- C₇H₆N₄Se (space group P1̄): PBE0 calculated energy gap 3.26 eV
- tetradymite-type Sb2SeTe2 (space group R-3m), -1% biaxial strain in the (11-20) plane: r2SCAN+D3(BJ) E(ε) − E(0) 1.423 meV/atom, mean in-plane stress σ_∥ (positive = tensile) -0.735 GPa
- barium vanadium oxide (Ba₃V₂O₇) (space group I4/mmm), non-spin-polarized: LDA DOS within ~0.4 eV of E_F 0.347 states/eV per atom
- In4As3PS4 (space group Cm): PET-OMAD-S (machine-learned potential) atomic volume 21.1 Å³/atom
- intermetallic IrMn₂Al₃ (space group P4/mmm): PBEsol net magnetization 0.58 μB per atom
- NbNO₅ (space group P4/nmm): rSCAN (remark: doubtful: it includes the strain energy of another functional's geometry) ΔE_f -1.23 eV/atom
- CuNi2AuIn2 (space group Cmmm): TPSS DOS within ~0.2 eV of E_F 0.508 states/eV per atom
- magnesium zinc telluride (MgZn₅Te₆) (space group P3m1): PBEsol C13 27.77 GPa, C33 88.97 GPa, C44 16.84 GPa, Poisson's ratio from the Hill-averaged bulk and shear moduli 0.307, polycrystalline longitudinal sound velocity 3.751 km s⁻¹, transverse acoustic velocity v_T in polycrystalline form 1.979 km s⁻¹
- palladium indium fluoride (PdIn₂F₅) (space group P4/mmm), biaxial ε_∥ = +2%, (001) plane: PBEsol (remark: doubtful: the k-mesh, or the interpolation on it, may be too coarse) spectral reflectance at 589 nm 5.674 %, index of refraction at 589 nm 1.609, optical extinction coefficient at a wavelength of 589 nm 0.128
- intermetallic Fe₄PtPd (space group F4̄3m), under uniaxial strain of -1% in the [001] direction: MACE-MPA-0 (machine-learned potential) E(ε) − E(0) 0.735 meV/atom, σ (uniaxial, tension positive) -1.808 GPa
- CO₂ phase III, at p = 6 GPa: LMBJ harmonic average of the effective mass of holes over crystal directions 3.073 mₑ
- rubidium lithium mercury telluride (RbLiHgTe₂) (space group I4̄m2): AM05 electron effective mass 0.11 mₑ